Y2NiRu3 in R-3m by r2SCAN → lightness in the CIE L*a*b* color space 86, color coordinate a* -1, yellowness (b*) 6, CIELAB chroma C* 6
Hf2Ru3Ga in P4/mmm by r2SCAN → lightness in the CIE L*a*b* color space 75, color coordinate a* -1, yellowness (b*) -2, CIELAB chroma C* 2
L21 Ru2NbAl by r2SCAN → lightness in the CIE L*a*b* color space 79, color coordinate a* -1, yellowness (b*) -3, CIELAB chroma C* 3
MgMnNi2C in P4/mmm by r2SCAN → lightness in the CIE L*a*b* color space 78, color coordinate a* 1, yellowness (b*) 3, CIELAB chroma C* 3
Hf3Pt12Al in P4/mmm by r2SCAN → lightness in the CIE L*a*b* color space 80, color coordinate a* 4, yellowness (b*) -1, CIELAB chroma C* 4
YRh2Bi2 in Pmmn by r2SCAN → lightness in the CIE L*a*b* color space 77, color coordinate a* 2, yellowness (b*) 5, CIELAB chroma C* 5
ZrZn12 in I4/mmm by r2SCAN → lightness in the CIE L*a*b* color space 81, color coordinate a* -1, yellowness (b*) -5, CIELAB chroma C* 5
Ce2Zn6Ge3 in P-62m by r2SCAN → lightness in the CIE L*a*b* color space 81, color coordinate a* -1, yellowness (b*) 0.00, CIELAB chroma C* 1